Simulation summary

clean Cu(111) vs. amorphous HfO2 with 6.7 OH/nm², initial uptake of MoO2Cl2 after the inhibitor 3-hexyne (100 Pa; a layer with a one-molecule gap in each cell wherever it stays), 10 Pa precursor partial pressure / transition-state theory on r2SCAN+rVV10 (no better than guessing on published processes) (remark: this method missed its lab check on sticking probabilities; first steps on ideal surfaces, not a film's selectivity; one patch of a glass that a learned potential made; this approach missed its lab check on selectivity; uptake on Cu(111) is rough) / log10 of the ratio of the uptake rate on Cu(111) to that on HfO2 at 250 °C 0.0